According to r2SCAN meta-GGA, Pt migration by the vacancy mechanism in MoSi2 [I4/mmm] (on Mo's site, paired with a vacancy of Mo) (remark: this method missed its lab check; may not be converged with the cell's size; an upper bound) has an activation energy of diffusion at a fixed vacancy concentration of 5.94 eV. According to r2SCAN meta-GGA, a substitutional zinc impurity at the titanium site in titanium trialuminide (TiAl$_{3}$) [No. 139] (rich limits set by the pure elements or spontaneous vacancies, ignoring other compounds) (remark: not checked against measurements) has a solution energy of Zn under Ti-rich conditions, relative to bulk Zn of 2.53 eV and a solution energy of Zn under Al-rich conditions, relative to bulk Zn of 0.80 eV. According to HSE06-D3(BJ)//r²SCAN+rVV10, the reaction [C4H9O3P]H* + MoCl5 → [C4H9O3P]MoCl4* + HCl at a full inhibitor layer of butylphosphonic acid (bound by BuPO3H2 + OH* → PC4H10O3* + H2O; 5.4 per nm²), less one molecule per cell, on amorphous Al$_{2}$O$_{3}$ film surface with an areal OH density of 7.2/nm² (1.11 nm² cell) (remark: not checked against measurements; a chelated product may be lower; one patch of a glass that a learned potential made; the reference layer relaxed to a lower form; the slab has a lower form) has a ΔE, separated reactants → separated products of -0.72 eV. According to r2SCAN meta-GGA, an interstitial N$_{2}$ molecule in amorphous In-Ga-Zn oxide (In:Ga:Zn = 2:2:1) (charge 0, as an N2 molecule, with N bonded to Zn at 2.25 Å, and N bonded to no metal) (remark: a learned potential made the glass) has a N–N bond distance of 1.095 Å, a maximum harmonic wavenumber ν̃_max of the defect atoms, host held fixed of 2379 cm^-1 and a mean Bader charge on those nitrogen atoms of -0.03 e. At the r²SCAN+rVV10 level, the etch step CCl4(g) → CCl3 (near the surface, with no covalent bond to it) + Cl (on 1 Zr), where the CCl3 is held as a cation (CCl4 breaking its C-Cl bond) on bare monoclinic ZrO2(-111) (1.33 nm² cell) shows a zero-point energy correction to the activation barrier, relative to the adsorbed state of -0.01 eV, a change in zero-point energy from the separated reactants to the transition state of 0.01 eV, a zero-point correction to the adsorption energy before reaction of 0.02 eV and a ΔE$_{ZPE}$ for the reaction, from isolated reactants to product of 0.02 eV. At the optB88-vdW//rev-vdW-DF2 level, the elementary step CH$_{3}$CH$_{2}$CH$_{3}$* → CH$_{3}$CH$_{2}$CH$_{2}$* + H* at the N/Ti-terminated (100) surface of TiN (remark: not checked against measurements) shows a ΔE$_{rxn}$ (species adsorbed separately) of 0.99 eV. At the HISS level, interstitial H in amorphous Ga2O3 (180-atom sample no. 5, Fermi level at the conduction band minimum, against ½H2) (remark: a learned potential made the glass; not checked against measurements) shows an E$_{f}$ at the most stable site (q = +1) of 0.15 eV and a most-stable-site formation energy (charge -1, only hydridic H counted at -1) of -0.66 eV. According to HSE06 hybrid DFT, a divacancy (V2) in diamond (carbon) (in its lowest form at each charge) has a shift of the defect formation energy on -1.5% hydrostatic volume change, q = -2, Fermi level pinned at the valence band maximum of -15 meV, a shift of the defect formation energy on +1.5% hydrostatic volume change, q = -2, Fermi level pinned at the valence band maximum of -6 meV, a change in defect formation energy at -2% biaxial strain in the (001) plane, most favorable orientation, charge state -2, Fermi level at the VBM of -423 meV, a change in defect formation energy at +2% biaxial strain in the (001) plane, most favorable orientation, charge state -2, Fermi level at the VBM of -610 meV, a ΔE$_{form}$ (-1% strain, uniaxial stress ∥ [110], q = -2, E$_{F}$ at VBM, most stable orientation) of -130 meV and a ΔE$_{form}$ (+1% strain, uniaxial stress ∥ [110], q = -2, E$_{F}$ at VBM, most stable orientation) of -151 meV. At the B2GP-PLYP-D3(BJ)//ωB97X-D3(BJ) level, the gas-phase dissociative ionization e⁻ + SiH2(nBu) → SiH2⁺ + nBu + 2 e⁻ (remark: not checked against measurements) shows an E$_{th}$ (thermochemical, 0 K) of 11.54 eV. According to rev-vdW-DF2//r²SCAN+rVV10, the reaction Hf(acac)3* + F* → Hf vacancy + HfF(acac)3(g) at a top Hf atom (originally bonded to already come out onto the surface, 6.3 Å from its site, and has 6 F) on fluorinated monoclinic HfO2(-111), with 18.3 F per nm² (in a rebuilt form of the surface, 1.31 nm² cell) (remark: not checked against measurements; crowded by its periodic images; the surface has many rebuilt forms, and lower ones may exist; the surface is metastable, as it has a lower form) has an etch product desorption energy of 3.58 eV. At the RPA@PBEsol//r²SCAN+rVV10 level, the reaction HF(g) → HF(surface, split or whole) on restructured amorphous SiO$_{2}$ surface bearing OH groups following uptake of 2.8 HF per nm² (1.45 nm² cell) (remark: not checked against measurements; a rebuilt layer, which a real surface needn't reach; one patch of a glass that a learned potential made) shows a ΔE$_{r}$ averaged over coverage from 0 to this value of -0.85 eV. At the harmonic transition-state theory on rev-vdW-DF2 level, the dissociation of SiI$_{3}$N(C(CH$_{3}$)(NCH(CH$_{3}$)$_{2}$))(CH(CH$_{3}$)$_{2}$)* into iPr-amd* and SiI$_{3}$* on Si-terminated NiSi$_{2}$(111) (iPr-amd: N,N'-diisopropylacetamidinate) (remark: this method missed its lab check on barriers) shows a log10(k$_{rev}$/s⁻¹) at 300 °C, per site at unit coverages of -16.5 and a log10 of the reaction probability per incident gas molecule at 300 °C of -17.6. According to ωB97M-V//PBE0-D3(BJ), the gas-phase reaction SrCp2 + HF → SrCpF + CpH (remark: not checked against measurements) has a reaction enthalpy at 298 K of 0.9 kJ mol⁻¹, a ΔG$_{rxn}$ at 298 K and 1 bar of -6 kJ mol⁻¹, a ΔG$_{rxn}$ at 500 K and 1 bar of -10 kJ mol⁻¹ and a ΔG$_{rxn}$ at 700 K and 1 bar of -15 kJ mol⁻¹. At the ωB97M-V//r²SCAN+rVV10 level, WCl$_{5}$(ads) on β-Si$_{3}$N$_{4}$(0001), surface termination 6.0 OH/nm² + 6.0 NH/nm² (coverage 0.67 per nm², intact) (remark: not checked against measurements; the surface is metastable, as it has a lower form; a bond of the surface opens) shows an adsorption energy, defined as E(adsorbate/surface) − E(surface) − E(free adsorbate) of -1.86 eV. According to r2SCAN meta-GGA, CaGaSn [No. 194] has an a-axis lattice constant of 4.467 Å and a unit-cell parameter c of 17.763 Å. According to HSE06 on r²SCAN geometries, an O atom (bonded to 2 In and 1 Ga; 3.25 Å from the defect) at interstitial H (charge +1; as a hydroxyl; nearest metals Ga at 2.4 Å, Ga at 2.6 Å, In at 2.7 Å, Ga at 2.9 Å and Ga at 3.6 Å) in amorphous oxide of In and Ga in the atomic ratio 1:5 (remark: such values missed their lab check; a learned potential made the glass) has an electric quadrupole coupling constant C_Q of the O-17 nucleus of 5.89 MHz.